First-principles data

Crystal & Space group & Theory & Result \\
\hline
Tl2UV2S6 & C2/m & r2SCAN meta-GGA & unsigned on-site spin magnetic moment (U, w/ SOC) 1.49 Bohr magnetons; unsigned on-site spin magnetic moment (V, w/ SOC) 1.91 Bohr magnetons; total m$_s$ (with SOC) 5.91 μB per formula unit \\
Cr$_2$TaS$_6$ & C2/m, no. 12 & r²SCAN+rVV10 & unsigned on-site spin magnetic moment (Cr, w/ SOC) 2.41 Bohr magnetons \\
BaSr4Tl5 & P4/mmm & r2SCAN meta-GGA & unsigned on-site spin magnetic moment (Tl, w/ SOC) 0.30 Bohr magnetons \\
YbCoIn$_5$ & P4/mmm, no. 123 & r2SCAN meta-GGA & unsigned on-site spin magnetic moment (Co, w/ SOC) 1.00 Bohr magnetons \\
CrPaRuO$_6$ & P$\bar{3}$1c, no. 163 & r²SCAN+U & unsigned on-site spin magnetic moment (Cr, w/ SOC) 2.34 Bohr magnetons; unsigned on-site spin magnetic moment (Ru, w/ SOC) 1.07 Bohr magnetons; total m$_s$ (with SOC) 1.01 μB per formula unit \\
Gd$_6$NpO$_{12}$ & R$\bar{3}$, no. 148 & r2SCAN meta-GGA & unsigned on-site spin magnetic moment (Gd, w/ SOC) 6.81 Bohr magnetons; unsigned on-site spin magnetic moment (Np, w/ SOC) 0.94 Bohr magnetons; total m$_s$ (with SOC) 0.94 μB per formula unit \\
Na2CeHfSe4 & P2/m & r²SCAN+rVV10 & unsigned on-site spin magnetic moment (Ce, w/ SOC) 1.04 Bohr magnetons \\
YScSn & I4/mmm & r2SCAN meta-GGA & unsigned on-site spin magnetic moment (Y, w/ SOC) 0.19 Bohr magnetons; unsigned on-site spin magnetic moment (Sc, w/ SOC) 0.33 Bohr magnetons; total m$_s$ (with SOC) 0.89 μB per formula unit \\